Simulation summary

With r2SCAN+rVV10, we obtain for an inhibitor layer of diethyl disulfide (bound by Et2S2 → 2 C2H5S*) on clean ruthenium (0001) surface (lateral cell area 1.57 nm², 0.6 molecules per square nanometre) an average length of the S–Ru bonds anchoring the molecules to the surface of 2.29 Å, a mean net Bader charge of the largest adsorbed fragment per molecule of -0.27 e and a Δμ per cell vs. the uninhibited surface (positive for positive end outward) of 0.95 e Å.